First-principles data

r²SCAN gives WSi5C5N (P1) (close pair) a mean density of states in a window of roughly ±0.4 eV centred on EF of 0.403 states/eV per atom. PBEsol predicts that Ga_Pt in PtAg3 (P-6m2) (on 1 of 9 sublattice sites) has a mean density of states in a window of roughly ±0.4 eV centred on EF of 0.347 states/eV per atom. vdW-DF-cx predicts that V_Pd (q = 0) (14-fold site) in CaPd4Ga2Al (R-3m) (32 atoms per supercell) has a mean density of states in a window of roughly ±0.4 eV centred on EF of 0.372 states/eV per atom. PBEsol gives TiPt2CuAl2 (P2/m) a mean density of states in a window of roughly ±0.4 eV centred on EF of 0.444 states/eV per atom. PBEsol gives Ga_Sn in AuCu4Sn (F-43m) (on 1 of 4 sublattice sites) a mean density of states in a window of roughly ±0.4 eV centred on EF of 0.370 states/eV per atom. HSE06 gives V_Rh (q = 0) in SrMgRh4 (F-43m) (24 atoms per supercell) a mean density of states in a window of roughly ±0.4 eV centred on EF of 0.549 states/eV per atom. r²SCAN predicts that Ru2CuCo2 (Cm) has a mean density of states in a window of roughly ±0.4 eV centred on EF of 1.047 states/eV per atom, a spin polarisation in the vicinity of the Fermi level of -10.97 % and a largest on-site spin moment of 1.861 μB. WC predicts that osbornite (TiN) has a mean density of states in a window of roughly ±0.4 eV centred on EF of 0.414 states/eV per atom. optPBE-vdW predicts that Nb3V3GeSi2 (P-62m) has a mean density of states in a window of roughly ±0.4 eV centred on EF of 0.774 states/eV per atom, a spin polarisation in the vicinity of the Fermi level of -12.22 % and a largest on-site spin moment of 0.942 μB. LDA gives In substituting for Sn in TiSnTaSe6 (P3m1) (1 in 4) a mean density of states in a window of roughly ±0.4 eV centred on EF of 0.425 states/eV per atom. r²SCAN+rVV10 gives Ta_Ru in Ru2B3 (P6_3/mmc) (on 1 of 16 sublattice sites) a mean density of states in a window of roughly ±0.4 eV centred on EF of 0.219 states/eV per atom. TASK predicts that V_Nb (q = 0) (site 2 of 5) in Nb14WMn (P4/mmm) (32 atoms per supercell) has a mean density of states in a window of roughly ±0.4 eV centred on EF of 1.051 states/eV per atom. PBEsol gives Fe substituting for Al in Ta2AlC MAX phase (P63/mmc) (1 in 8) a mean density of states in a window of roughly ±0.4 eV centred on EF of 0.379 states/eV per atom, a spin polarisation in the vicinity of the Fermi level of -5.87 % and a largest on-site spin moment of 2.675 μB. r²SCAN predicts that a neutral Sb-on-Zn antisite (site 1 of 2) in Zn3GeSb4 (I-42m) (32-atom cell) has a mean density of states in a window of roughly ±0.4 eV centred on EF of 0.361 states/eV per atom. OFR2 predicts that V_Ge (q = 0) in Ti2NbGe2 (P4/mbm) (40 atoms per supercell) has a mean density of states in a window of roughly ±0.4 eV centred on EF of 0.636 states/eV per atom. HISS gives Y substituting for Ca in Ca2Pd3Al4Ge (P-4m2) (1 in 8) a mean density of states in a window of roughly ±0.4 eV centred on EF of 0.363 states/eV per atom. HSE06 predicts that Ir7SbSi10 (P1) (far pair) (remark: doubtful: the cells may differ in a second way, such as a distortion that only some of them made, so their differences needn't come from the stated change) has a mean density of states in a window of roughly ±0.4 eV centred on EF of 0.167 states/eV per atom. HSE06 gives F_C in Sc3CP (Cmcm) (on 1 of 6 sublattice sites) (remark: doubtful: the average over energy may be far from the value at the Fermi level itself, and can even change the other way) a mean density of states in a window of roughly ±0.4 eV centred on EF of 0.491 states/eV per atom. r²SCAN+SOC predicts that RhPt3Zn4 (P4/mmm) has a mean density of states in a window of roughly ±0.4 eV centred on EF of 0.234 states/eV per atom. PBEsol predicts that Nb9Ni2Pt16 (Immm) (close pair) has a mean density of states in a window of roughly ±0.4 eV centred on EF of 0.580 states/eV per atom and a defect–defect interaction energy (negative if attractive) of 0.111 eV. HSE06 gives Ag_Cu (q = 0) (site 1 of 2) in AgCu2I4 (I-4) (35 atoms per supercell) a mean density of states in a window of roughly ±0.4 eV centred on EF of 0.610 states/eV per atom. r²SCAN+SOC gives Y4Rh3Pd (P4/mmm) a mean density of states in a window of roughly ±0.4 eV centred on EF of 0.492 states/eV per atom. HSE06 gives Mn_Cu in double perovskite Sr2IrCuO6 (on 1 of 5 sublattice sites) (remark: not the ground state) a mean density of states in a window of roughly ±0.4 eV centred on EF of 0.077 states/eV per atom, a spin polarisation in the vicinity of the Fermi level of -99.94 %, a total magnetic moment per cell of 22 μB and a largest on-site spin moment of 3.418 μB. r²SCAN gives W substituting for Ga in D019 Mn3Ga (P63/mmc) (1 in 6) (remark: not the ground state; doubtful) a mean density of states in a window of roughly ±0.4 eV centred on EF of 0.726 states/eV per atom, a spin polarisation in the vicinity of the Fermi level of -39.95 %, a total magnetic moment per cell of 62.2 μB and a largest on-site spin moment of 3.687 μB. SOGGA gives V_W (q = 0) in C14 Be2W (36 atoms per supercell) a mean density of states in a window of roughly ±0.4 eV centred on EF of 0.255 states/eV per atom. PBEsol gives V_Ru (q = 0) (site 2 of 2) in Zr2Ru3PdSi3 (Amm2) (36 atoms per supercell) a mean density of states in a window of roughly ±0.4 eV centred on EF of 0.537 states/eV per atom. HISS predicts that Zr8C4O3 (C2/m) has a mean density of states in a window of roughly ±0.4 eV centred on EF of 0.270 states/eV per atom. vdW-DF-cx gives La6Pd12PtZn4 (Im-3m) (large pair separation) a mean density of states in a window of roughly ±0.4 eV centred on EF of 0.396 states/eV per atom. mBEEF predicts that a neutral Pd-on-Sc antisite in ScPd2In2 (P-3m1) (30-atom cell) has a mean density of states in a window of roughly ±0.4 eV centred on EF of 0.378 states/eV per atom. TASK predicts that SnGe2 (Pmm2) has a mean density of states in a window of roughly ±0.4 eV centred on EF of 0.042 states/eV per atom. PBEsol gives C_N (site 1 of 6) in Ga2B5N6P (R3m) (16.7% C-doped) a mean density of states in a window of roughly ±0.4 eV centred on EF of 0.116 states/eV per atom. HSEsol gives Ni_Ir (site 2 of 2) in TiCrIr6 (P-6m2) (on 1 of 18 sublattice sites) a mean density of states in a window of roughly ±0.4 eV centred on EF of 0.405 states/eV per atom.